At the DFT (LDA) level, a sheet of Sn2Se3S (remark: doubtful: the cell and its end members may not have kept one structure) shows an alloy formation energy referenced to the corresponding SnS₂ and SnSe₂ sheets of 4.351 meV/atom.